According to r2SCAN-L, Na5AuCl4 [C2/m, No. 12] (remark: doubtful) has a hole mass (harmonic mean over directions) of 1.061 m_e. At the r²SCAN level, YScIn2N4 [R3m, No. 160] shows a hole mass (harmonic mean over directions) of 0.440 m_e. According to r2SCAN+D3(BJ), dimorphite (tetraarsenic trisulfide) [Pnma, No. 62] has a hole mass (harmonic mean over directions) of 2.342 m_e. According to HSEsol, TaO2 (tantalum(IV) oxide) [I4_1/a, No. 88] (+4.5% shear strain between [110] and [001]) has a hole mass (harmonic mean over directions) of 2.415 m_e, an energy relative to the unstrained cell of 7.581 meV/atom and a shear stress of 4.688 GPa. At the v2-sregTM level, Na2ScBiSe2S2 [P2/m] (+1.5% biaxial strain in the (001) plane) shows a hole mass (harmonic mean over directions) of 0.436 m_e and a median energy of the optical transitions of 4.316 eV. According to PBEsol+D3(BJ), ordered AlP0.5As0.5 [Pmn2_1, No. 31] (+2.4% uniaxial strain along [010]) has a hole mass (harmonic mean over directions) of 0.360 m_e. At the rVV10 level, C2H5O3Re [P2_1/c, No. 14] shows a hole mass (harmonic mean over directions) of 5.286 m_e. According to MGGAC, AuBi3O6 [P2/m, No. 10] (remark: doubtful) has a hole mass (harmonic mean over directions) of 1.927 m_e. According to r2SCAN+D4, Bi4O3Te3 [R3m, No. 160] has a hole mass (harmonic mean over directions) of 0.253 m_e. According to rev-vdW-DF2, orpiment (As2S3) [P21/c] (+2% biaxial strain in the (010) plane) has a hole mass (harmonic mean over directions) of 0.838 m_e, an energy relative to the unstrained cell of 4.396 meV/atom and a mean in-plane stress, positive in tension of 1.547 GPa. At the r2SCAN+rVV10 level, Li2MoS4 [I-42m, No. 121] shows a hole mass (harmonic mean over directions) of 1.419 m_e. At the r2SCAN+rVV10 level, C18H12N4 [P-1] (remark: doubtful) shows a hole mass (harmonic mean over directions) of 0.914 m_e. According to HSE06+D3, α-oxygen (at 4.5 GPa) (remark: doubtful) has a hole mass (harmonic mean over directions) of 3.234 m_e. At the HLE17 level, Rb3TcO4 [I-42m, No. 121] (-2% uniaxial strain along [100]) (remark: doubtful) shows a hole mass (harmonic mean over directions) of 9.138 m_e. According to MS1, BaPbHf2O6 [Fm-3m, No. 225] (remark: doubtful) has a hole mass (harmonic mean over directions) of 1.540 m_e. According to PBEsol, ordered Cd0.2Hg0.2Zn0.6S [R3m, No. 160] has a hole mass (harmonic mean over directions) of 0.333 m_e. According to PBEsol+D3(BJ), C4H4O2 [P2_1, No. 4] (remark: doubtful) has a hole mass (harmonic mean over directions) of 2.973 m_e. According to AM05, BaCaCdP2 [Cmc21] has a hole mass (harmonic mean over directions) of 0.303 m_e. At the HSE06 level, AuCd2InSe4 [Cm, No. 8] (remark: doubtful) shows a hole mass (harmonic mean over directions) of 0.195 m_e. According to r²SCAN, ordered Al0.625Ga0.375N [C222, No. 21] (+0.75% uniaxial strain along [100]) (remark: doubtful) has a hole mass (harmonic mean over directions) of 0.609 m_e. According to LDA, α-elemental nitrogen [Pa-3, No. 205] (at 0.5 GPa) (remark: doubtful) has a hole mass (harmonic mean over directions) of 5.774 m_e. According to r²SCAN, Tl2CdGeS4 [I-42m] has a hole mass (harmonic mean over directions) of 0.786 m_e, a shear modulus (Hill average) of 12.42 GPa, a Young's modulus (Hill average) of 33.04 GPa, an elastic constant C11 of 50.52 GPa and an elastic constant C12 of 18.89 GPa. According to PBEsol, YSc4InN6 [P2/m] has a hole mass (harmonic mean over directions) of 0.404 m_e. According to r²SCAN, BeHg3S4 [P-43m, No. 215] has a hole mass (harmonic mean over directions) of 0.883 m_e.